We ran r2SCAN+rVV10 on a Pca2_1 ZrO2 (011) slab in vacuum (8 cation layers) (polar axis ∥ c, biaxial strain ε = -1.5%, uncapped) (remark: not checked against measurements; it may have no barrier to the lower form; only metastable) and found that its ⟨d_bond⟩ in cation layer 7 from the P+ face is 2.127 Å and its ⟨d_bond⟩ in cation layer 8 from the P+ face is 2.086 Å. When a free-standing (112) film of 8 cation layers cut from tetragonal (P42/nmc) Hf0.5Zr0.5O2 (indexed on a 3.6 × 3.6 × 5.2 Å cell, Hf and Zr in alternate planes, with 1 HCl taken up on each face per 37 Å² cell) is calculated with r2SCAN+rVV10 (remark: not checked against measurements; it may have no barrier to the lower form; sensitive to the arrangement of H; only metastable), the average bond length in cation layer 7 from the surface with the higher vacuum level is 2.107 Å and the average bond length in cation layer 8 from the surface with the higher vacuum level is 2.123 Å.